transition-state theory on RPBE with r2SCAN+rVV10's prefactor run on adsorbed Co monomer at a type-B step (triangular microfacet) on Mg(0001) (remark: the same calculation in r2SCAN+rVV10 missed its lab check on barriers; the adatom is metastable, as it's lower once it enters or rearranges the surface) finished: k_hop,down per path (T = 25 °C) = 290000 s⁻¹, k_hop,down per path (T = 100 °C) = 7.3e+06 s⁻¹, k_hop,down per path (T = 250 °C) = 2.9e+08 s⁻¹, k_hop,down per path (T = 400 °C) = 2.2e+09 s⁻¹